| Formula | Space group | Theory | Calculated Eg^dir [eV] |
|---|---|---|---|
| MgZn4SeTe4 | Imm2 | DD-RSH-CAM | 2.646 |